| Crystal | Symmetry | System | Theory | Remark | Result |
|---|---|---|---|---|---|
| hafnium rhodium arsenide HfRhAs | Pnma, #62 | - | r2SCAN+SOC | - | density of states N(E) averaged over approximately EF ± 0.4 eV 0.222 states/eV per atom |
| ReSTe | I-4m2, #119 | Ce at the Re position, 1 in 8 | DFT (PBEsol) | - | ΔE_sub -1.29 eV |
| scandium silicide Sc5Si3 | P6_3/mcm, #193 | Cd at the Sc position (15-fold site), 1 in 20 | hybrid DFT (HSE06) | doubtful: it includes the strain energy of another functional's geometry | ΔE_sub 1.67 eV |
| BaPb3 intermetallic | R-3m, #166 | (0001) surface plane, 14.3 Å film | DFT (PBEsol) | - | surface formation energy 0.44 J m⁻² |
| TaSn intermetallic | P2_13, #198 | (001) surface plane, 10.8 Å film | DFT (r2SCAN) | - | average nearest-neighbor distance 2.758 Å; geometric slab thickness excluding atomic radii 9.520 Å; shortest interatomic contact 2.686 Å |
| RuAl2 intermetallic | I4/mmm, #139 | (001) surface plane, 12.6 Å film | DFT (PBEsol) | - | surface formation energy 1.80 J m⁻² |
| PtAuSn4 intermetallic | P4/mmm, #123 | (101) surface plane, 15.2 Å film | AM05 | - | workfunction 3.94 eV |
| FeRhSe2 | P-4m2 | - | PBEsol+DMFT | - | highest long-lived on-site d-electron moment in the paramagnetic (PM) phase 0.463 μB; largest instantaneous d-shell magnetic moment 1.960 μB; quasiparticle mass renormalisation 1.409 |
| calcium platinum silicide CaPt4Si2 | P4_2/mnm, #136 | Hf at the Ca position, 1 in 4 | DFT (r2SCAN) | - | ΔE_sub 0.88 eV |
| copper rhodium oxide CuRh2O4 | Fd-3m, #227 | N at the O position, 1 in 16 | DFT (r2SCAN) | - | total spin magnetic moment of the cell 2.929 μB |
| Ag3Al5 intermetallic | P2/m, #10 | neutral Al-on-Ag antisite defect (next to 5 Ag and 7 Al), 32-atom cell, Ag-rich | SCAN+rVV10 | doubtful: it includes the strain energy of another functional's geometry | formation enthalpy 0.46 eV |
| MgHf2In intermetallic | P4/mmm, #123 | - | DFT (PBEsol) | - | density of states N(E) averaged over approximately EF ± 0.4 eV 0.814 states/eV per atom |
| ScInAl intermetallic | - | (11-20)-oriented film, about 14 Å thick, with Mg for the outermost Al | HISS | - | density of states N(E) averaged over approximately EF ± 0.2 eV 0.376 states/eV per atom |
| HfTi2SiO8 | Cmm2 | Bi substituting for Ti (site 2 of 2), 1 in 4 | DD-r2SCANH | doubtful: a missing or small moment may come from starting with too little spin, or none | calculated widest DOS gap near the Fermi level EF 1.166 eV; calculated HOMO-LUMO gap 0.000 eV; total spin magnetic moment of the cell 0.000 μB; maximum local spin moment 0.000 μB |
| Y2ScIrGa3Sn2 | Amm2, #38 | - | DFT (r2SCAN) | - | density of states N(E) averaged over approximately EF ± 0.4 eV 0.332 states/eV per atom; shear modulus (VRH average) 51.74 GPa; Young's modulus (Voigt–Reuss–Hill average) 129.0 GPa; Poisson's ratio from the Hill-averaged bulk and shear moduli 0.246; aggregate compressional wave velocity VP 4.510 km/s; shear sound speed (polycrystalline) 2.617 km/s |
| NiAs-type AlP | P6_3/mmc, #194 | (11-20) surface plane, 8.9 Å film | r2SCAN+D4 | - | workfunction 5.57 eV |
| Ni7PdSe8 | P-3m1 | - | DFT (PBEsol) | - | V/N 15.2 Å^3/atom |
| ZrPt6Sn | P4/mmm | Ga substituting for Sn, 1 in 4 | DFT (PBEsol) | - | density of states N(E) averaged over approximately EF ± 0.4 eV 0.356 states/eV per atom |
| Hf8C3N2 | C2/m, #12 | B at the C position (site 2 of 2), 1 in 6 | DFT (PBEsol) | - | density of states N(E) averaged over approximately EF ± 0.4 eV 0.379 states/eV per atom |
| Sn2Pb3STe4 | Imm2, #44 | - | PET-MAD-S 1.6 (machine-learned potential) | - | θD from elastic constants 157.6 K |
| Ga2AlAs3 | P31m | (10-10) surface, 6.0 Å film | GAM | - | E_vac − E_CBM 4.21 eV |
| ZrMoCN | P3, #143 | neutral Mo-on-Zr antisite defect (3-fold site), 36-atom cell, from the pure elements | DFT (PBEsol) | - | formation enthalpy 0.85 eV |
| NaCN phase III | - | - | hybrid DFT (HSE06) | - | calculated widest DOS gap near the Fermi level EF 6.877 eV; calculated HOMO-LUMO gap 6.877 eV |
| NiAuIn4 intermetallic | P4/mmm, #123 | (101) surface plane, 11.0 Å film | r2SCAN+rVV10 | - | surface formation energy 1.06 J m⁻² |